r2SCAN+rVV10 predicts that orthorhombic ZrTe5(010) on a cubic Fe(111) substrate has a work of separation of 1.86 J/m², a shortest distance across of 2.53 Å and a contact potential of 0.75 eV.

r2SCAN+rVV10 with HSE06 band edges predicts that a rhombohedral B13C2(01-12)/orthorhombic Ge2ON2(110) Schottky contact (remark: this method failed a lab check: a barrier's change between two metals on one substrate) has an electron barrier of 0.49 eV and a hole barrier of 3.97 eV.

HSE06 with spin–orbit coupling gives the GaN–Al0.875In0.125N heterointerface, strained to GaN (10−10) an electron barrier from the first layer into the second of 0.519 eV, a theoretical first layer's gap of 3.222 eV and a theoretical second layer's gap of 4.139 eV.

HSE06 with spin–orbit coupling predicts that the In0.1875Ga0.8125As0.75P0.25–Sn0.09375Ge0.90625 heterointerface, strained to Sn0.09375Ge0.90625 (110) (remark: this method failed a lab check: barrier for electrons) has an electron barrier from the first layer into the second of -0.055 eV.

r2SCAN with HSE06 band edges gives Ta2B on O-terminated diamond(001) (remark: this method failed its lab check) an electron barrier of 3.08 eV and a hole barrier of 2.22 eV.

r2SCAN gives the ZnTe(001)–V3Rh interface an interface energy of 1.37 J/m².

dielectric-dependent PBE0 predicts that amorphous La0.9Y0.1O1.5 on 4H-SiC (remark: a learned potential made the glass) has a theoretical insulator gap of 5.125 eV.

r2SCAN+rVV10 with HSE06 band edges predicts that a hexagonal NiAs(10-10)/orthorhombic AlGaN2(100) [wurtzite (11-20)] Schottky contact (remark: this method failed a lab check: a barrier's change between two metals on one substrate) has an electron barrier of 1.79 eV and a hole barrier of 2.60 eV.

r2SCAN+rVV10 gives In(101) deposited on V-terminated V2AlC(0001) a work of separation of 3.14 J/m², a work of adhesion (at most twice the metal's surface energy) of 1.03 J/m², a contact angle of 0 degrees and a spacing of 2.33 Å.

r2SCAN+rVV10 gives the 2D heterostructure W0.25Mo0.75Se2/ZrS2 a binding energy of 15.63 meV/Å², a spacing of 3.415 Å and an interface dipole of -0.103 eV.

r2SCAN+rVV10 with HSE06 band edges gives a cubic ScAl3(100)/tetragonal PrSF(001) Schottky contact (remark: this method failed a lab check: a barrier's change between two metals on one substrate; 4f levels left out) an electron barrier of -0.02 eV and a hole barrier of 2.10 eV.

r2SCAN+rVV10 with HSE06 band edges gives P21/c As2Se3(010) on Pm-3m Sr3BiN(110) a valence offset (film less substrate) of -1.49 eV and a conduction offset (film less substrate) of -0.25 eV.

r2SCAN with hybrid band edges predicts that a Nb0.6Sc0.4O2.1/4H-SiC stack (remark: a learned potential made the glass) has a hole barrier of 2.37 eV.

r2SCAN gives B impurity on a mixed (Ge,Si) site at the interface between CoSi2(001) and Si0.5Ge0.5(001) (1.62·10¹⁴ at./cm²) (remark: another sort of site lies lower; the contact is strongly strained; an idealized interface; this method failed its lab check) an energy relative to the main interface site (in place of Ge, in the interior of Si0.5Ge0.5) of 0.92 eV, an energy relative to the main interface site (in place of Si, in the interior of Si0.5Ge0.5) of 0.89 eV, an energy relative to the main interface site (in place of Ge, in the seventh atomic layer of Si0.5Ge0.5) of 0.86 eV, an energy relative to the main interface site (in place of Si, in the third atomic layer of Si0.5Ge0.5) of 0.67 eV, an energy relative to the main interface site (in place of Si, in the first atomic layer of Si0.5Ge0.5) of 0.19 eV and an energy relative to the main interface site (in place of Ge, in the first atomic layer of Si0.5Ge0.5) of 0.13 eV.

r2SCAN gives the CdS(0001)–Y interface an interface energy of -4.68 J/m².

r2SCAN+rVV10 gives Ag(001) deposited on Mg2SiO4(100) a spacing of 2.12 Å.

r2SCAN+rVV10 gives Hf(0001) on La2O3(0001) (A-type sesquioxide structure) (remark: this method failed a lab check: a work of adhesion's change between two substrates) a work of separation of 1.74 J/m², a work of adhesion (at most twice the metal's surface energy) of 1.74 J/m² and a contact angle of 101 degrees.

r2SCAN+rVV10 with HSE06 band edges predicts that HgI2 on MoSSe (remark: this method failed a lab check: barrier for holes) has a hole barrier from the lower sheet into the upper of 0.848 eV.

r2SCAN+rVV10 predicts that tetragonal MoO2(101) on a cubic ScPd3(111) substrate has a work of separation of 2.66 J/m² and a shortest distance across of 2.04 Å.

r2SCAN with HSE06 band edges gives the interface between Mo3Co and ZrO2 (remark: a learned potential made the glass; doubtful) a hole barrier of 3.867 eV.

r2SCAN predicts that the 3C-SiC(100)–Zr3In interface has an interface energy of 0.64 J/m².

r2SCAN+rVV10 gives rock-salt ThP(100) on a tetragonal ZnGeAs2(100) substrate a shortest distance across of 2.37 Å and an interface dipole of -1.02 eV.

r2SCAN with HSE06 band edges predicts that the N-terminated diamond(110)–Sc3In interface (remark: this method failed its lab check) has an electron barrier of 2.27 eV and a hole barrier of 3.02 eV.

HSE06 gives P_Si at the TaSi2(10-10)/Si(001) interface (1.12·10¹⁴ at./cm²) (remark: the contact is strongly strained; the reference site may not be converged; an idealized interface; the same calculation in r2SCAN failed its lab check) a segregation energy (from the interior of Si) of -1.06 eV, a segregation energy (from the interior of TaSi2) of -0.53 eV and a partition energy (inside TaSi2 less inside Si) of -0.53 eV.